Calculated properties

Calculations on dissociative electron attachment to gas-phase PH2(OH) forming OH⁻ and PH2 with ωB97M-V//ωB97X-D3(BJ) (remark: not checked against measurements) yield a thermochemical threshold energy at 0 K of 2.11 eV. Calculations on SnBr⁺ formation from gas-phase SnFBr (e⁻ + SnFBr → SnBr⁺ + F + 2e⁻) with B2GP-PLYP-D3(BJ)//ωB97X-D3(BJ) (remark: not checked against measurements) yield a thermochemical threshold energy at 0 K of 12.06 eV. With PBE0-D3(BJ)//ωB97X-D3(BJ), we obtain for the gas-phase dissociative electron attachment e⁻ + SiH2(OEt)2 → SiH(OEt)2⁻ + H (remark: not checked against measurements) a thermochemical threshold energy at 0 K of 2.62 eV. Calculations on the gas-phase dissociative ionization e⁻ + Si(NMe2)2(NEtMe) → Si(NMe2)2⁺ + NEtMe + 2 e⁻ with B2GP-PLYP-D3(BJ)//ωB97X-D3(BJ) (remark: not checked against measurements) yield a thermochemical threshold energy at 0 K of 9.38 eV. Calculations on the gas-phase dissociative electron attachment e⁻ + BMe(NMe2)2 → B(NMe2)2⁻ + CH3 with B2GP-PLYP-D3(BJ)//ωB97X-D3(BJ) (remark: not checked against measurements) yield a thermochemical threshold energy at 0 K of 4.34 eV. With r²SCAN-D4//ωB97X-D3(BJ), we obtain for the gas-phase dissociative ionization e⁻ + CoCl(OH) → Co(OH)⁺ + Cl + 2 e⁻ (remark: not checked against measurements) a thermochemical threshold energy at 0 K of 12.60 eV. With r²SCAN-D4//ωB97X-D3(BJ), we obtain for the gas-phase dissociative ionization e⁻ + GeH3(SiMe3) → GeH3⁺ + SiMe3 + 2 e⁻ (remark: not checked against measurements) a thermochemical threshold energy at 0 K of 11.21 eV. With B2GP-PLYP-D3(BJ)//ωB97X-D3(BJ), we obtain for the gas-phase dissociative electron attachment e⁻ + Rh(PF3)4 → Rh(PF3)3 + PF3⁻ (remark: not checked against measurements) a thermochemical threshold energy at 0 K of 1.83 eV. Calculations on dissociative electron attachment to gas-phase SiCl3(OH) yielding Cl⁻ and SiCl2(OH) with ωB97M-V//ωB97X-D3(BJ) (remark: not checked against measurements) yield a thermochemical threshold energy at 0 K of 1.28 eV. With ωB97M-V//ωB97X-D3(BJ), we obtain for dissociative electron attachment to gas-phase GaBrI yielding Br⁻ and GaI (remark: not checked against measurements) a thermochemical threshold energy at 0 K of -1.68 eV. With ωB97M-V//ωB97X-D3(BJ), we obtain for the gas-phase ion-pair formation e⁻ + SnEt2Cl2 → SnEtCl2⁻ + C2H5⁺ + e⁻ (remark: not checked against measurements) a thermochemical threshold energy at 0 K of 7.62 eV. Calculations on the gas-phase dissociative electron attachment e⁻ + nPrCHO → nPr⁻ + HCO (parent molecule: butanal) with CCSD(T)//ωB97X-D3(BJ) (remark: not checked against measurements) yield a thermochemical threshold energy at 0 K of 3.55 eV. Calculations on O2CH⁻ formation via Co atom loss upon electron attachment to gas-phase Co(O2CH) with PBE0-D3(BJ)//ωB97X-D3(BJ) (remark: not checked against measurements) yield a thermochemical threshold energy at 0 K of 0.41 eV. With B2GP-PLYP-D3(BJ)//ωB97X-D3(BJ), we obtain for the gas-phase ion-pair formation e⁻ + Hf(MeCp)2 → Hf(MeCp)⁺ + MeCp⁻ + e⁻ (remark: not checked against measurements; a ground state's spin is unsure) a thermochemical threshold energy at 0 K of 8.90 eV. Calculations on the gas-phase ion-pair formation e⁻ + Zr(OMe)3(SMe) → Zr(OMe)2(SMe)⁺ + OCH3⁻ + e⁻ with ωB97M-V//ωB97X-D3(BJ) (remark: not checked against measurements) yield a thermochemical threshold energy at 0 K of 9.45 eV. Calculations on the gas-phase dissociative electron attachment e⁻ + GaMe2(CH2Ph) → GaMe2 + CH2Ph⁻ with B2GP-PLYP-D3(BJ)//ωB97X-D3(BJ) (remark: not checked against measurements) yield a thermochemical threshold energy at 0 K of 1.93 eV. Calculations on YO⁺ formation from gas-phase YOBr (e⁻ + YOBr → YO⁺ + Br + 2e⁻) with PBE0-D3(BJ)//ωB97X-D3(BJ) (remark: not checked against measurements) yield a thermochemical threshold energy at 0 K of 10.20 eV. Calculations on the gas-phase ion-pair formation e⁻ + MgCl(NCO) → MgCl⁺ + NCO⁻ + e⁻ with CCSD(T)//ωB97X-D3(BJ) (remark: not checked against measurements) yield a thermochemical threshold energy at 0 K of 8.91 eV. Calculations on the gas-phase dissociative ionization e⁻ + Ge(SMe)4 → Ge(SMe)3⁺ + SMe + 2 e⁻ with r²SCAN-D4//ωB97X-D3(BJ) (remark: not checked against measurements) yield a thermochemical threshold energy at 0 K of 9.19 eV. Calculations on the gas-phase ion-pair formation e⁻ + TiCl(OMe) → TiCl⁺ + OCH3⁻ + e⁻ with PBE0-D3(BJ)//ωB97X-D3(BJ) (remark: not checked against measurements) yield a thermochemical threshold energy at 0 K of 10.31 eV. Calculations on the gas-phase dissociative electron attachment e⁻ + NMe2Pr → (CH3)2NCHCH2CH3 + H⁻ (parent molecule: N,N-dimethylpropylamine) with ωB97M-V//ωB97X-D3(BJ) (remark: not checked against measurements) yield a thermochemical threshold energy at 0 K of 3.11 eV. Calculations on the gas-phase dissociative electron attachment e⁻ + SiCl2(NCMe) → SiCl(NCMe) + Cl⁻ (NCMe: acetonitrile) with r²SCAN-D4//ωB97X-D3(BJ) (remark: not checked against measurements) yield a thermochemical threshold energy at 0 K of 0.28 eV. Calculations on SnHBr2⁺ formation from gas-phase SnH2Br2 (e⁻ + SnH2Br2 → SnHBr2⁺ + H + 2e⁻) with B2GP-PLYP-D3(BJ)//ωB97X-D3(BJ) (remark: not checked against measurements) yield a thermochemical threshold energy at 0 K of 10.81 eV. Calculations on ScCl⁺ formation from gas-phase ScOCl (e⁻ + ScOCl → ScCl⁺ + O + 2e⁻) with CCSD(T)//ωB97X-D3(BJ) (remark: not checked against measurements; a large triples correction) yield a thermochemical threshold energy at 0 K of 13.78 eV. With r²SCAN-D4//ωB97X-D3(BJ), we obtain for the gas-phase dissociative electron attachment e⁻ + Hf(OtBu)3 → Hf(OtBu)2⁻ + OtBu (remark: not checked against measurements) a thermochemical threshold energy at 0 K of 4.81 eV. Calculations on the gas-phase dissociative electron attachment e⁻ + MoMeF2 → MoMeF + F⁻ with PBE0-D3(BJ)//ωB97X-D3(BJ) (remark: not checked against measurements) yield a thermochemical threshold energy at 0 K of 2.10 eV. Calculations on GaI⁺ formation from gas-phase GaFI (e⁻ + GaFI → GaI⁺ + F + 2e⁻) with r²SCAN-D4//ωB97X-D3(BJ) (remark: not checked against measurements) yield a thermochemical threshold energy at 0 K of 12.51 eV. Calculations on the gas-phase dissociative ionization e⁻ + NiF(OH) → NiF + OH⁺ + 2 e⁻ with r²SCAN-D4//ωB97X-D3(BJ) (remark: not checked against measurements; an electronic state is unsure) yield a thermochemical threshold energy at 0 K of 17.35 eV. With B2GP-PLYP-D3(BJ)//ωB97X-D3(BJ), we obtain for the process e⁻ + TeCl(NCO) → TeCl⁻ + NCO (DEA, gas phase) (remark: not checked against measurements) a thermochemical threshold energy at 0 K of 0.30 eV. With B2GP-PLYP-D3(BJ)//ωB97X-D3(BJ), we obtain for the reaction SiCl(NH2)3(g) + e⁻ → Si(NH2)3⁻(g) + Cl(g) (remark: not checked against measurements) a thermochemical threshold energy at 0 K of 4.39 eV. With CCSD(T)//ωB97X-D3(BJ), we obtain for the gas-phase dissociative ionization e⁻ + Te(SiMe3)2 → Te(SiMe3) + SiMe3⁺ + 2 e⁻ (remark: not checked against measurements) a thermochemical threshold energy at 0 K of 9.21 eV. With B2GP-PLYP-D3(BJ)//ωB97X-D3(BJ), we obtain for the gas-phase ion-pair formation e⁻ + HfCp2(OH)2 → HfCp(OH)2⁺ + Cp⁻ + e⁻ (remark: not checked against measurements) a thermochemical threshold energy at 0 K of 7.84 eV.